{"compound": "amorphous oxide of In and Ga in the atomic ratio 3:1", "system": "O atom (neighbours Ga at 1.89 Å (which has 4 O), In at 2.29 Å (5 O), In at 2.34 Å (5 O), In at 2.36 Å (6 O)), defect-free, quenched sample 2", "method": "r2SCAN ΔSCF", "remark": "not checked against measurements; a learned potential made the glass", "O 1s core-level binding energy shift relative to the O average in the defect-free film [eV]": 0.04}
{"compound": "monoclinic zirconium dioxide", "space_group": "P2_1/c, No. 14", "system": "Sb_Zr center, charge -1, atom: O with 3 Zr at 2.12 to 2.20 Å and 1 Sb at 2.60 Å, 2.6 Å from the defect", "method": "HSE06 ΔSCF on r2SCAN geometries", "remark": "such values missed their lab check", "ΔEB(O 1s) relative to the same site in the perfect lattice [eV]": -0.71, "O 1s core-level binding energy shift relative to the average over O sites in the perfect crystal [eV]": -0.46}
{"compound": "SiO2 layer on the (1-100) surface of GaN", "system": "O atom (bonded to 2 Si at 1.60 to 1.61 Å with an angle of 147°; 5.7 Å into the amorphous SiO2 from the interface) in a stack", "method": "PBEsol ΔSCF on HSE06 geometries", "remark": "atoms' shifts narrowly missed their lab check; one small model of the interface", "ΔEB(O 1s) referenced to the average line position inside the a-SiO2 layer [eV]": -0.12, "ΔEB(O 1s, initial state) relative to the amorphous SiO2 interior mean [eV]": -0.11, "final-state screening component of the O 1s XPS shift from the mean line in the bulk-like region of the amorphous SiO2 [eV]": -0.01}
{"compound": "bare monoclinic-phase HfO2 (-111) substrate", "system": "O atom (in C5HF6O2; bonded to C, and to Hf of the surface; one of 2 alike) of reacted hexafluoroacetylacetone (enol) (split into C5HF6O2 (on Hf) and H (on O)), coverage 0.76 per nm²", "method": "r2SCAN ΔSCF on r2SCAN+rVV10 geometries", "remark": "not checked against measurements; other products may be lower; less sure, as electrons probably drifted into a level that the hole pulls down", "core-level O 1s binding-energy shift (relative to O bonded to C in gaseous Hhfac) [eV]": -1.49, "final-state (screening) part of the O 1s shift (relative to O bonded to C in gaseous Hhfac) [eV]": -1.37}
{"compound": "amorphous In-Ga-Zn-O (In:Ga:Zn = 3:1:2)", "system": "O atom (neighbours Ga at 1.87 Å (which has 5 O), Zn at 1.97 Å (4 O), In at 2.07 Å (6 O), Zn at 2.32 Å (4 O); 3.83 Å from the defect) at interstitial H (charge -1; as H on metal; nearest metals Zn at 1.7 Å, Zn at 1.7 Å, In at 3.0 Å, In at 3.2 Å and Ga at 3.3 Å)", "method": "r2SCAN ΔSCF", "remark": "not checked against measurements; a learned potential made the glass; the structure isn't a minimum in HSE06; usually not the lowest form at this charge; includes a lasting rearrangement of the glass; without the cell's charged background, about 0.2 eV higher per unit of positive charge", "O 1s core-level binding energy shift relative to the O average in the defect-free film [eV]": 0.09}
{"compound": "non-crystalline InGaZnO4", "system": "O atom (neighbours In at 2.09 Å (which has 5 O), In at 2.11 Å (6 O), In at 2.12 Å (6 O); 2.71 Å from the defect) at interstitial H (charge -1; as H on metal; nearest metals Zn at 1.7 Å, In at 1.9 Å, Zn at 2.4 Å, In at 3.1 Å and Ga at 3.5 Å)", "method": "LAK ΔSCF on r2SCAN geometries", "remark": "not checked against measurements; a learned potential made the glass; usually not the lowest form at this charge; without the cell's charged background, about 0.2 eV higher per unit of positive charge", "O 1s core-level binding energy shift relative to the O average in the defect-free film [eV]": -0.90}
{"compound": "alpha-stannous oxide", "system": "F_O center, charge +1, atom: O with 4 Sn at 2.15 to 2.26 Å, 3.9 Å from the defect", "method": "r2SCAN ΔSCF", "remark": "such values missed their lab check", "O 1s core-level shift relative to the perfect crystal [eV]": 0.33, "initial-state component of the oxygen 1s XPS chemical shift, referenced to the defect-free host [eV]": 0.30, "final-state contribution to the O 1s core-level shift relative to the perfect crystal [eV]": 0.03}
{"compound": "amorphous oxide of In and Ga in the atomic ratio 2:1", "system": "O atom (neighbours In at 2.08 Å (which has 5 O), In at 2.10 Å (6 O), In at 2.24 Å (6 O); 2.49 Å from the defect) at an O vacancy (charge 0; the missing O was bonded to 4 In; nearest metals In at 1.9 Å, In at 2.1 Å, In at 2.2 Å, In at 2.6 Å and In at 3.6 Å)", "method": "HSE06 ΔSCF on r2SCAN geometries", "remark": "not checked against measurements; a learned potential made the glass; it may ionize in a larger cell", "O 1s core-level binding energy shift relative to the O average in the defect-free film [eV]": -0.28}
{"compound": "SiO2/Si0.75Ge0.25(001) strained to Si", "system": "O atom (bonded to 2 Si at 1.65 to 1.66 Å with an angle of 148°; 3.7 Å from the defect's centre; 0.2 Å into the Si0.75Ge0.25 from the interface) at interstitial H (charge -1; 3.4 Å into the Si0.75Ge0.25 from the interface) in a stack", "method": "r2SCAN ΔSCF on HSE06 geometries", "remark": "atoms' shifts narrowly missed their lab check; one small model of the interface; the alloy is an ordered stand-in; includes this model's interface dipole", "O 1s core-level shift with respect to the mean binding energy in the interior of a-SiO2 without the defect [eV]": -1.54}
{"compound": "a-Al2O3/a-Si3N4 stack", "system": "O atom (bonded to 3 Al at 1.78 to 1.82 Å; 0.4 Å into the amorphous Al2O3 from the interface) in a stack", "method": "HSE06 ΔSCF", "remark": "atoms' shifts narrowly missed their lab check; one small model of the interface", "ΔEB(O 1s) referenced to the average line position inside the a-Al2O3 layer [eV]": -0.22}
{"compound": "bare Si(100) p(2×2) surface with tilted dimers", "system": "O atom (in ClMoO2; bonded to Mo) of the adsorbed product of the step MoO2Cl2 → MoO2Cl* + Cl*, coverage 0.85 per nm²", "method": "PBEsol ΔSCF on r2SCAN+rVV10 geometries", "remark": "not checked against measurements; the product may have lower forms; less sure, as electrons probably drifted into a level that the hole pulls down", "O 1s BE shift (reference: O attached to Mo in MoO2Cl2 vapor) [eV]": -2.67}
{"compound": "amorphous HfO2 on amorphous Al2O3", "system": "O atom (bonded to 2 Hf at 2.01 to 2.12 Å and 1 Al at 2.04 Å; 2.3 Å from the defect's centre; 1.0 Å into the amorphous HfO2 from the interface) at an O vacancy (charge 0; 1.0 Å into the amorphous Al2O3 from the interface) in a stack", "method": "r2SCAN ΔSCF on HSE06 geometries", "remark": "atoms' shifts narrowly missed their lab check; one small model of the interface", "O 1s core-level shift (CLS) referenced to the same atom in the defect-free cell [eV]": 0.06}
{"compound": "hafnium orthosilicate", "space_group": "I4_1/amd, No. 141", "system": "V_O-V_Si, charge -2, atom: O with 2 Hf at 1.96 Å, 1.8 Å from the defect", "method": "HSE06 ΔSCF on r2SCAN geometries", "remark": "such values missed their lab check", "O 1s core-level shift relative to the perfect crystal [eV]": -2.70}
{"compound": "bare AlN(10-10)", "system": "O atom (in ClMoO2; bonded to Mo, and to Al of the surface) of the adsorbed product of the step MoO2Cl2 → MoO2Cl* + Cl*, coverage 1.08 per nm²", "method": "HSE06 ΔSCF on r2SCAN+rVV10 geometries", "remark": "not checked against measurements; the product may have lower forms", "O 1s BE shift (reference: O attached to Mo in MoO2Cl2 vapor) [eV]": -2.81}
{"compound": "amorphous In-Ga-Zn-O (In:Ga:Zn = 2:3:1)", "system": "O atom (neighbours Ga at 1.84 Å (which has 4 O), Zn at 1.92 Å (4 O), Zn at 1.98 Å (4 O); 2.78 Å from the defect) at interstitial H (charge -1; as H on metal; nearest metals Zn at 1.6 Å, Ga at 2.6 Å, Ga at 2.7 Å, Ga at 3.1 Å and Ga at 3.1 Å)", "method": "r2SCAN ΔSCF", "remark": "not checked against measurements; a learned potential made the glass; usually not the lowest form at this charge; without the cell's charged background, about 0.2 eV higher per unit of positive charge", "O 1s core-level binding energy shift relative to the O average in the defect-free film [eV]": -0.07}
{"compound": "hydroxylated MgO(111), with 13.1 bridging OH per nm²", "system": "O atom (in C2F3O2; bonded to C; accepting 2 H bonds from O) of the adsorbed product of the step OH* + CF3COOH → O2CCF3* + H2O, coverage 1.09 per nm²", "method": "HSE06 ΔSCF on r2SCAN+rVV10 geometries", "remark": "not checked against measurements; the product may have lower forms; less sure, as electrons probably drifted into a level that the hole pulls down", "O 1s BE shift (reference: O attached to C in CF3COOH vapor) [eV]": -4.11}
{"compound": "a-Al2O3/a-SiO2 stack", "system": "O atom (bonded to 1 Si at 1.77 Å and 2 Al at 1.89 to 1.92 Å; 1.7 Å from the defect's centre; 0.4 Å into the amorphous SiO2 from the interface) at an O vacancy (charge +2; 1.2 Å into the amorphous Al2O3 from the interface) in a stack", "method": "r2SCAN ΔSCF on HSE06 geometries", "remark": "atoms' shifts narrowly missed their lab check; one small model of the interface; includes a wider rearrangement of the stack", "O 1s core-level shift (CLS) referenced to the same atom in the defect-free cell [eV]": 3.72}
{"compound": "(101)-oriented α-cristobalite SiO2 with a single-silanol surface concentration of 4.9 × 10¹⁴ cm⁻²", "system": "O atom (in CH3O3S; bonded to S, and to Si of the surface) of the adsorbed product of the step OH* + MeSO3H → O3SMe* + H2O, coverage 0.61 per nm²", "method": "r2SCAN ΔSCF on r2SCAN+rVV10 geometries", "remark": "not checked against measurements; the product may have lower forms", "O 1s binding energy shift relative to O bonded to S in gas-phase methanesulfonic acid [eV]": 0.89, "initial-state part of the O 1s shift (relative to O bonded to S in gaseous MeSO3H) [eV]": 1.92, "final-state (screening) part of the O 1s shift (relative to O bonded to S in gaseous MeSO3H) [eV]": -1.03}
{"compound": "H/Si0.5Ge0.5(100)-(2×1) with two H per dimer, one on each atom", "system": "O atom (in C5H9O2; bonded to C, and to Si of the surface; accepting an H bond from O) of reacted acetylacetone (enol) (turned into C5H9O2 (with H from the slab, on Si)), coverage 0.82 per nm²", "method": "HSE06 ΔSCF on r2SCAN+rVV10 geometries", "remark": "not checked against measurements; one random arrangement of the alloy; other products may be lower", "core-level shift (CLS) of O 1s with respect to O bound to C in the free acetylacetone molecule [eV]": -0.92}
{"compound": "amorphous In-Ga-Zn-O (In:Ga:Zn = 4:2:3)", "system": "O atom (neighbours Zn at 2.06 Å (which has 4 O), In at 2.14 Å (6 O), In at 2.15 Å (6 O), In at 2.20 Å (5 O)), defect-free, quenched sample 1", "method": "HSE06 ΔSCF on r2SCAN geometries", "remark": "not checked against measurements; a learned potential made the glass", "O 1s core-level binding energy shift relative to the O average in the defect-free film [eV]": 0.11}
{"compound": "amorphous In-Ga oxide (In:Ga = 1:1)", "system": "O atom (neighbours Ga at 1.87 Å (which has 4 O), In at 2.04 Å (4 O), In at 2.20 Å (4 O); 2.53 Å from the defect) at an O vacancy (charge 0; the missing O was bonded to 3 In; nearest metals In at 1.8 Å, In at 2.0 Å, In at 2.0 Å, Ga at 3.2 Å and In at 3.6 Å)", "method": "HSE06 ΔSCF on r2SCAN geometries", "remark": "not checked against measurements; a learned potential made the glass", "O 1s core-level binding energy shift relative to the O average in the defect-free film [eV]": -0.30}
{"compound": "SiO2-covered Si(001) (model #3)", "system": "O atom (bonded to 2 Si at 1.61 to 1.68 Å with an angle of 131°; 3.1 Å from the defect's centre; 1.5 Å into the amorphous SiO2 from the interface) at a Si dangling bond (backed by three Si, a centre of the Pb family) (charge -1; 0.7 Å into the Si from the interface) in a stack", "method": "PBEsol ΔSCF on HSE06 geometries", "remark": "atoms' shifts narrowly missed their lab check; one small model of the interface", "O 1s core-level shift with respect to the mean binding energy in the interior of a-SiO2 without the defect [eV]": -1.44, "initial-state contribution to the O 1s core-level shift relative to the mean line position inside defect-free amorphous SiO2 [eV]": -0.56, "core-hole screening part of the oxygen 1s XPS peak shift from the mean position inside the defect-free amorphous SiO2 layer [eV]": -0.88}
{"compound": "amorphous In-Zn oxide (In:Zn = 1:1)", "system": "O atom (neighbours Zn at 1.94 Å (which has 3 O), Zn at 2.03 Å (4 O), Zn at 2.04 Å (4 O), In at 2.10 Å (5 O); 1.7 Å from the defect) at an O vacancy (charge +2; the missing O was bonded to 1 In and 3 Zn; nearest metals Zn at 2.0 Å, Zn at 2.2 Å, Zn at 2.5 Å, In at 2.6 Å and Zn at 3.4 Å)", "method": "r2SCAN ΔSCF", "remark": "not checked against measurements; a learned potential made the glass; without the cell's charged background, about 0.2 eV higher per unit of positive charge", "O 1s core-level binding energy shift relative to the O average in the defect-free film [eV]": 1.23}
{"compound": "α-aluminum oxide", "system": "Co_Al center, charge 0, atom: O with 3 Al at 1.86 to 1.98 Å and 1 Co at 1.93 Å, 1.9 Å from the defect", "method": "PBEsol ΔSCF on r2SCAN geometries", "remark": "such values missed their lab check", "O 1s core-level shift relative to the perfect crystal [eV]": 0.02}